Computed values

We ran r²SCAN+rVV10 on Bi₄Ca₂Pd₃ [I4/mmm, #139] and found that its resistivity times mean free path along worst axis is 108 ×10⁻¹⁶ Ω m².
We ran r²SCAN+rVV10 on AuBi₂ [Pa-3, #205] and found that its field gradient Vzz (Bi) is -9.11 ×10²¹ V/m², its field gradient's asymmetry (Bi) is 0.00, its quadrupole coupling size (Bi) is 92.9 MHz and its highest NQR line (Bi) is 15.5 MHz.